| crystal | case | functional | remark | isotropic ²⁵Mg hyperfine coupling a [MHz] | axial ²⁵Mg hyperfine coupling b (A∥ = a + 2b) [MHz] |
|---|---|---|---|---|---|
| B1 magnesium oxide | magnesium monovacancy, charge -1, spin 1/2, about C4v symmetry, nucleus: Mg with 6 O at 2.01 to 2.22 Å, 2.22 Å from the atom with the most spin | PBEsol on HSE06 geometries | HSE06, which gave the structure, may spread the hole too far; the isotropic part lacks core polarization | 2.52 | -0.51 |